Computed values

Si (Fd-3m) with V on 3.12% of the Si sites (1.5×10²¹ cm⁻³), periodic array of neutral dopants, at the undoped r2SCAN lattice, no spin-orbit coupling by TASK on r²SCAN geometries (remark: not checked against measurements; its carriers are neither clearly free nor bound; the valence band edge is ill-defined) => centroid of the majority-spin V d resonance in the valence band relative to E_VBM -0.81 eV, bottom of the majority-spin V d level in the valence band (above the valence band edge) -2.05 eV, top of the majority-spin V d level in the valence band above the valence band edge -0.28 eV, electron occupancy of the resonant majority-spin V d level in the valence band 100 %, share on V of the majority-spin V d level in the valence band 57 %